{"formula": "tetragonal (P42/nmc) ZrO2 with Sn on 25% of the cation sites", "case": "stress-free, one quasi-random Zr24Sn8O64 cell", "xc": "r2SCAN+rVV10", "remark": "not checked against measurements; the tetragonal cell is distorted, and is tetragonal only on average", "mean optical permittivity": 4.88}
{"formula": "gas-phase reaction Ga(NEtMe)3 → Ga(NEtMe)2 + NEtMe", "xc": "a collision-limit estimate on ωB97M(2)//PBE0-D3(BJ)", "remark": "not checked against measurements", "log10 of an upper bound on the high-pressure rate constant in s⁻¹ (200 °C)": -13.8, "log10 of an upper bound on the high-pressure rate constant in s⁻¹ (300 °C)": -7.8, "log10 of an upper bound on the high-pressure rate constant in s⁻¹ (400 °C)": -3.6}
{"formula": "isolated neutral Kr–Ag atom pair", "case": "energetically most favorable electronic state identified", "xc": "scalar-relativistic r2SCAN", "energy of the next electron configuration found above the lowest (0.3 Å apart) [eV]": 0.34, "energy of the next electron configuration found above the lowest (0.35 Å apart) [eV]": 0.90, "energy of the next electron configuration found above the lowest (0.4 Å apart) [eV]": 0.21, "energy of the next electron configuration found above the lowest (0.5 Å apart) [eV]": 0.24, "energy of the next electron configuration found above the lowest (0.7 Å apart) [eV]": 0.98}
{"formula": "aqueous-phase reaction C2H3N3 = C2H2N3⁻ + H⁺", "case": "ligand, in any protonation state: 1,2,4-triazole", "xc": "ωB97M-V/SMD//B3LYP-D4 with no outer waters and a literature proton hydration energy", "remark": "this method missed its lab check; the method's mean absolute error on like measurements is 3.0 log units", "pKa at 25 °C": 13.2, "standard Gibbs energy of reaction at 25 °C [kJ/mol]": 75.2}
{"formula": "gas-phase reaction GeCl3(NHtBu) → GeCl3(NH2) + Me2C=CH2", "xc": "ωB97M(2)//PBE0-D3(BJ)", "remark": "not checked against measurements", "reaction enthalpy at 298 K [kJ/mol]": 72.7}
{"formula": "beta-gallium oxide", "sg": "C2/m", "case": "interstitial carbon atom, charge +3, spin 1/2, about Cs symmetry, nucleus: Ga with 6 O at 1.91 to 2.11 Å, 4.84 Å from the atom with the most spin, mean of 2 alike", "xc": "PBEsol on HSE06 geometries", "remark": "this charge is never the stable one", "quadrupole coupling eQVzz/h of ⁶⁹Ga [MHz]": 12.0, "net spin on the atom (in its Voronoi cell) [electrons]": 0.003}
{"formula": "single Cu adatom on bare bixbyite In2O3(111)", "case": "adsorbed without reacting with the surface", "xc": "r2SCAN+rVV10", "remark": "this method missed its lab check", "binding energy against the free atom (positive if bound) [eV]": 2.86}
{"formula": "2-cation-layer rutile (P42/mnm) TiO2(101) slab in vacuum", "case": "before adsorption", "xc": "one-shot HSE06 on r2SCAN+rVV10 orbitals and geometries", "remark": "not checked against measurements; one-shot gaps come out too wide in this compound; the k-mesh can miss a band edge", "electron affinity (from the bulk band edge, mean of both faces) [eV]": 3.42}
{"formula": "wurtzite ZnO", "sg": "P63mc", "case": "Er on Zn's site, charge +1, no free-carrier scattering, averaged over directions", "xc": "PBEsol (partly with r2SCAN force constants) + T-matrix and Boltzmann transport", "remark": "the same calculation in r2SCAN missed its lab check on dopants that give free carriers; the defect's scattering is probably a little low", "lattice thermal conductivity at 300 K (1e17 defects/cm³) [W/(m K)]": 46.3, "lattice thermal conductivity at 300 K (1e18 defects/cm³) [W/(m K)]": 45.4, "lattice thermal conductivity at 300 K (1e19 defects/cm³) [W/(m K)]": 40.4, "lattice thermal conductivity at 300 K (1e20 defects/cm³) [W/(m K)]": 26.2, "lattice thermal conductivity at 300 K (1e21 defects/cm³) [W/(m K)]": 10.2}
{"formula": "aqueous-phase scission of the silicon–germanium bond in SiH2(GeH3)-GeH3 (a molecular model for SiGe) by HF", "case": "3 added explicit waters, c(etchant) = 1 mol/L, associative path instead of the lowest path located", "xc": "ωB97M-V/SMD//B3LYP-D4", "remark": "this method missed its lab check; ωB97M-V's barriers for Ge and SiGe are far above those from measured etch rates", "Gibbs energy barrier at 25 °C (largest rise from the reactants or any minimum reached first) [kJ/mol]": 96.7}
{"formula": "reaction Cu(hfac)(vtms)* → Cu(CF3C(O)CC(CF3)O)(vtms)* + H* on Al-terminated θ-CuAl2(001) precovered with 5.5 CH3 per nm²", "case": "1.83 nm² cell, hfac: hexafluoroacetylacetonate, vtms: vinyltrimethylsilane, SiC5H12", "xc": "harmonic transition-state theory on RPBE//rev-vdW-DF2", "remark": "the surface itself rearranges; the layer rearranges into a higher form than its reference, and a lower one may exist; it may split as it lands; may be too fast, as any rise to the separated fragments isn't counted; the reactant is unbound in this method, so this means little", "log10 of the forward rate constant in s⁻¹ (200 °C)": -7.0, "log10 of the forward rate constant in s⁻¹ (300 °C)": -3.4, "log10 of the forward rate constant in s⁻¹ (400 °C)": -0.8}
{"formula": "gaseous CH3CHNHCHNCH(CH3)2", "xc": "ωB97M-V//ωB97X-D3(BJ)", "remark": "not checked against measurements", "adiabatic ionization energy [eV]": 5.70}
{"formula": "low-cristobalite SiO2(101) (single-silanol coverage: 4.9 nm⁻²)", "case": "band of the antisymmetric Si-H stretch of SiH2 bonded to I and O (one mode per cell) at the reacting site before the step O-SiH2I* + H2O → O-SiH2(OH)* + HI (earlier: SiH2I2 binds at O-H and loses I as HI), 1.6 nm² per periodic cell", "xc": "rev-vdW-DF2", "remark": "such values missed their lab check in r2SCAN+rVV10", "harmonic wavenumber [cm-1]": 2209}
{"formula": "m-hafnium oxide", "case": "interstitial iridium atom, net magnetization 0 μB (q = +3), 1 μB (q = +2)", "xc": "DD-r2SCAN", "remark": "a lower electronic state was found; from an extrapolated curve; such barriers missed their lab check, and real ones can be far lower", "classical capture barrier from the configuration-coordinate curves (electron capture at charge +3) [eV]": 0.44}
{"formula": "Ca-doped monoclinic ZrO2 (P21/c) with Ca on 9.38% of cation sites and charge-compensating vacancies on 4.69% of O sites", "case": "no applied stress, one SQS realization with cell contents Zr29Ca3O61", "xc": "HSE06", "remark": "not checked against measurements", "computed band gap (counting any defect levels) [eV]": 5.24}
{"formula": "germanium (Ge)", "case": "nitrogen at a substitutional site, at the measured lattice, charge 0, spin 1/2, about C3v symmetry, nucleus: Ge with 4 Ge at 2.45 to 2.48 Å, 4.21 Å from the atom with the most spin, mean of 6 alike", "xc": "PBEsol on HSE06 geometries", "remark": "probably depends on the cell's size; sensitive to the k-mesh; rough, as it's sensitive to the k-mesh; the isotropic part lacks core polarization", "isotropic ⁷³Ge hyperfine coupling a [MHz]": -13.8, "axial ⁷³Ge hyperfine coupling b (A∥ = a + 2b) [MHz]": -0.47}
{"formula": "third intermediate in the aqueous cleavage of the Si-N bond of Si(NH2)F2-N(SiH3)2 (a cluster model of silicon nitride) by H3PO4", "case": "3 further explicit waters, etchant at 1 mol/L, associative path; at this point: adduct", "xc": "ωB97M-V/SMD//B3LYP-D4", "Si-N Wiberg bond order (bond to the leaving group)": 0.63, "intrinsic atomic orbital charge on the central Si [e]": 1.85, "intrinsic atomic orbital charge on the leaving N [e]": -1.33}
{"formula": "Zr adatom on free-standing graphene with a F-passivated six-atom pore (one ring missing), one F on each of the 6 rim atoms", "xc": "RPBE on r2SCAN+rVV10 geometries", "remark": "the same calculation in r2SCAN+rVV10 missed its lab check; a lower state that displaces an atom of the sheet isn't counted", "binding energy (at its deepest site, against the free atom, positive if bound) [eV]": 1.74, "energy relative to an adatom on the pristine sheet (at its deepest site) [eV]": -0.35}
{"formula": "mono-Cl-terminated Si(100)-(2×1) (one Cl bonded to each dimer atom)", "case": "etch step (*Si)2(*SiCl)GeCl + Cl(g) → Ge-Cl-Si, with the radical bridging the two atoms whose bond has parted (Cl• breaking the Ge-Si dimer bond, from the Ge side; Ge in place of the reacting Si atom), 1.18 nm² slab cell", "xc": "RPBE//r2SCAN+rVV10", "remark": "not checked against measurements; its electronic state is in doubt; other bonds change too; without the halogen atom's spin-orbit coupling", "reaction energy (from the separated reactants to the product) [eV]": -0.59}
{"formula": "InGaZnO4 with an amorphous structure", "case": "hydroxyl's O at an O vacancy holding two H (charge +2)", "xc": "LAK on r2SCAN geometries", "remark": "such values missed their lab check; a learned potential made the glass; some sites aren't minima in HSE06; some sites include a lasting rearrangement of the glass", "size of the quadrupole coupling C_Q of ¹⁷O (mean over 15 sites) [MHz]": 5.63, "size of the quadrupole coupling C_Q of ¹⁷O (lowest of 15 sites) [MHz]": 3.67, "size of the quadrupole coupling C_Q of ¹⁷O (highest of 15 sites) [MHz]": 7.75, "scatter (1σ) of the size of the quadrupole coupling C_Q of ¹⁷O (over 15 sites) [MHz]": 0.99, "size of the quadrupole coupling C_Q of ¹⁷O (mean over the 4 sites where it's bonded to 1 In and 1 Ga) [MHz]": 5.15, "size of the quadrupole coupling C_Q of ¹⁷O (mean over the 3 sites where it's bonded to 1 In, 1 Ga and 1 Zn) [MHz]": 5.73}
{"formula": "gallium nitride (GaN)", "case": "boron–nitrogen complex (B_Ga–N_i), charge +2, spin 1/2, about Cs symmetry, nucleus: N with 1 N at 1.39 Å and 2 Ga at 2.00 to 2.01 Å, 1.39 Å from the atom with the most spin, mean of 2 alike", "xc": "HSE06", "isotropic ¹⁴N hyperfine coupling a [MHz]": 2.34, "axial ¹⁴N hyperfine coupling b (A∥ = a + 2b) [MHz]": 7.03, "quadrupole coupling eQVzz/h of ¹⁴N [MHz]": 4.61, "field-gradient asymmetry η": 0.49, "net spin on the atom (in its Voronoi cell) [electrons]": 0.119, "net s spin on the atom (in its PAW sphere) [electrons]": 0.002}
{"formula": "wurtzite Al0.67Sc0.33N with Ti on 8.33% of the cation sites and C on 8.33% of the anion sites", "case": "no applied stress, one SQS realization with cell contents Al28Sc16Ti4C4N44", "xc": "r2SCAN+rVV10", "effective coordination number of N": 3.8, "mean bond length of N [Å]": 1.954, "effective coordination number of C": 3.9, "mean bond length of C [Å]": 2.023}
{"formula": "gas-phase reaction AlCpI2 → AlCpI + I", "xc": "ωB97M-V//PBE0-D3(BJ)", "remark": "not checked against measurements", "reaction enthalpy at 298 K [kJ/mol]": 306.2}
{"formula": "gaseous W(CF3)Cl5⁻", "case": "doublet, anion of: pentachloro(trifluoromethyl)tungsten", "xc": "ωB97X-D3(BJ)", "largest Cl-W-Cl angle [degrees]": 177}
{"formula": "Si0.5Ge0.5(100)-(2×1), with one Cl on each dimer atom", "case": "reaction Cl* + SiHCl3 → H* + SiCl4, 1.22 nm² cell, gas at 10 Pa", "xc": "transition-state theory on optB88-vdW//r2SCAN+rVV10", "remark": "not checked against measurements; one random arrangement of the alloy", "log10 of the rate constant of desorption of the gaseous product in s⁻¹ (250 °C)": 12.3}
{"formula": "a-InGaO (In:Ga = 1:5)", "case": "O atom (bonded to 1 In and 3 Ga; 2.67 Å from the defect) at an O vacancy holding one H (charge -1; as H on metal; the missing O was bonded to 3 Ga; nearest metals Ga at 1.6 Å, In at 1.8 Å, Ga at 2.1 Å, Ga at 3.1 Å and Ga at 3.4 Å)", "xc": "HSE06 on r2SCAN geometries", "remark": "such values missed their lab check; a learned potential made the glass; metals trap two of the electrons, and in HSE06 such forms are almost never as stable as charge +1", "quadrupole coupling C_Q of ¹⁷O [MHz]": 2.32}
{"formula": "CH3OH* dissociation to CH3O* + H* on CH2CHCH2/Rh(111) with 3.0 CH2CHCH2 species/nm²", "case": "slab cell with a surface area of 1.01 nm²", "xc": "r2SCAN+rVV10//rev-vdW-DF2", "remark": "the same calculation in rev-vdW-DF2 missed its lab check on clean surfaces' barriers; the slab's lower magnetic state isn't used", "activation barrier from the adsorbed reactant [eV]": 0.60, "reverse activation barrier from the separately adsorbed products [eV]": 0.97}
{"formula": "gaseous TiCl4(CO)⁺", "case": "doublet, cation of: carbonyltetrachlorotitanium", "xc": "ωB97X-D3(BJ)", "Hirshfeld charge on the Ti atom [e]": 0.46, "least positive Hirshfeld charge on one Cl atom [e]": 0.03, "most positive Hirshfeld charge on one Cl atom [e]": 0.13, "Hirshfeld charge on the carbonyl ligand [e]": 0.25, "Hirshfeld spin population on the Ti atom": 0.00, "lowest Hirshfeld spin population on one Cl atom": 0.00}
{"formula": "gaseous BMe2(SMe)", "case": "name: (methanethiolato)dimethylborane", "xc": "CCSD(T)//ωB97X-D3(BJ)", "remark": "not checked against measurements", "vertical ionization energy [eV]": 9.50, "adiabatic ionization energy [eV]": 9.06}
{"formula": "zinc blende AlN with Er on 8.33% of the cation sites", "case": "stress-free, one quasi-random Al44Er4N48 cell", "xc": "r2SCAN+rVV10", "remark": "the same calculation in HSE06 missed its lab check; 4f levels left out", "computed band gap (counting any defect levels) [eV]": 3.58}
{"formula": "aluminum (Al)", "sg": "Fm-3m", "case": "(111) cleavage, fracture between adjacent planes of atoms initially 2.30 Å apart", "xc": "r2SCAN", "remark": "not checked against measurements", "relaxed work of separation (both faces together, in the 1×1 cell) [J/m²]": 1.884, "rigid work of separation (both faces together, unrelaxed) [J/m²]": 1.888, "peak traction (in rigid separation) [GPa]": 13.7, "opening at the peak traction [Å]": 0.49, "rigid work of separation per broken bond [eV]": 0.27}
{"formula": "copper (Cu)", "case": "migration of the Mn_Cu–Va_Cu pair, path: the lowest for long-range travel", "xc": "PBEsol", "remark": "a rival form or path lies close; this method missed its lab check", "lowest principal value of the saddle's elastic dipole less the ground state's orientation average (positive if it expands the crystal) [eV]": -0.8, "middle principal value of the saddle's elastic dipole less the ground state's orientation average (positive if it expands the crystal) [eV]": -0.1, "highest principal value of the saddle's elastic dipole less the ground state's orientation average (positive if it expands the crystal) [eV]": 5.9}